| crystal | functional | shear modulus [GPa] | Young's modulus [GPa] | Poisson ratio | ρ_calc [g/cm³] | bulk modulus under hydrostatic loading [GPa] | universal anisotropy index A^U |
|---|---|---|---|---|---|---|---|
| B2 RuYb | r2SCAN meta-GGA | 48.1 | 127 | 0.32 | 12.3 | 118 | 0.21 |